Compound  Space group  Method  Mean atomic volume [Å³/atom]
ordered GaTe$_{0.125}$Se$_{0.5}$S$_{0.375}$  P3m1  rev-vdW-DF2  24.4